Computed values

the I2 stacking fault on (0001) in a random hcp Ti0.833Al0.167 alloy, without segregation; RPBE on r2SCAN geometries (remark: the same calculation in r2SCAN missed its lab check); SFE 134 mJ/m²
reaction Ru(dmbd)(CO)3* + O* → Ru(dmbd)(CO)2* + CO2* on Ru(10-11), dmbd: 2,3-dimethylbutadiene; RPBE//rev-vdW-DF2 (remark: this method puts whole depositions too far uphill); Δ<sub>r</sub>E for separately adsorbed species 0.54 eV
amorphous InGaZnO4 of low density (5.24 g/cm³), O atom (bonded to 1 Ga and 2 Zn; 3.43 Å from the defect) at an O vacancy (charge 0; the missing O was bonded to 2 In and 1 Zn; nearest metals In at 1.8 Å, Zn at 2.1 Å, In at 2.5 Å, Ga at 3.1 Å and Ga at 3.6 Å); LAK on r2SCAN geometries (remark: such values missed their lab check; a learned potential made the glass); ¹⁷O NMR quadrupolar coupling parameter C_Q 4.41 MHz
BaRhIn<sub>2</sub> (No. 63), r2SCAN-relaxed structure, a < c < b; r2SCAN + spin-orbit coupling; a-axis ρ₀λ figure of merit in the constant-mean-free-path approximation 16.1 ×10⁻¹⁶ Ω m²; ρ₀λ product along b (constant mean free path approximation) 32.5 ×10⁻¹⁶ Ω m²; ρ₀λ product along c (constant mean free path approximation) 20.3 ×10⁻¹⁶ Ω m²; ρλ product (constant mean free path, from the direction-averaged conductivity) 21.1 ×10⁻¹⁶ Ω m²
O vacancy near the amorphous-Al<sub>2</sub>O<sub>3</sub>/bixbyite-In<sub>2</sub>O<sub>3</sub>(001) interface, interface 2, depth 1.9 Å into a-Al<sub>2</sub>O<sub>3</sub>, 3 aluminum neighbors; hybrid DFT (HSE06) (remark: one site in one model); total spin magnetisation in charge state +1 1 Bohr magnetons; shortest Al–Al internuclear distance across the vacancy with defect charge q = +1 2.82 Å; Hirshfeld spin population of the most spin-polarized atom, Al, charge state +1 0.37 Bohr magnetons
two-atom system of uncharged Sc and Os in free space, lowest-lying state found, measured from the free-atom dissociation limit; scalar-relativistic CCSD(T) (remark: not checked against measurements; lacks spin-orbit coupling, which matters here); energy relative to the separated atoms at R = 1.6 Å 1.277 eV; energy relative to the separated atoms at R = 1.8 Å -2.227 eV
cleavage of the Si-O bond in the hydrogen silsesquioxane model cluster SiH(OH)<sub>2</sub>-OSiH<sub>3</sub> by aqueous H<sub>3</sub>PO<sub>4</sub>, explicit solvation by 3 further H2O, 1 mol dm⁻³ etchant, by an associative mechanism; LC-ωPBE-D3(BJ)/SMD//B3LYP-D4 (remark: this method missed its lab check); Gibbs free energy change from the separated reactants to the product complex at 25 °C 28.5 kJ/mol
elementary step N<sub>2</sub>O* + * → NO* + N* on Ni(111); RPBE//rev-vdW-DF2 (remark: the reactant is unbound in this method, so this means little); energy barrier for the surface reaction from the adsorbed initial state 0.28 eV